Computed values

a (111)-oriented orthorhombic Ni2Si surface (Pnma) (outer planes as cut: Ni/Ni/Ni/Ni at depths of 0.0/0.1/0.3/0.4 Å, axes: 5.0 × 3.7 × 7.0 Å) was studied in rev-vdW-DF2 (remark: not checked against measurements), where its work function Φ equals 4.9 eV. Experimentally, Ni2Si (Pnma) has a work function of 4.94 eV.